Calculated properties

We ran r²SCAN on TiPtSi$_2$ (space group No. 47) (ε_[010] = -1%, uniaxial) and found that its lattice parameter along the a axis is 3.533 Å, its length of lattice vector b is 3.764 Å, its cell parameter along the c axis is 4.256 Å, its crystal density is 8.774 g/cm3, its mean distance to the closest neighbouring atom is 2.581 Å and its shortest Ti–X distance (X in the first shell) is 2.581 Å.
We ran r2SCAN+D3(BJ) on ZrSeTe (space group No. 186) and found that its lattice parameter along the a axis is 3.892 Å, its cell parameter along the c axis is 13.20 Å, its crystal density is 5.711 g/cm3 and its mean distance to the closest neighbouring atom is 2.760 Å.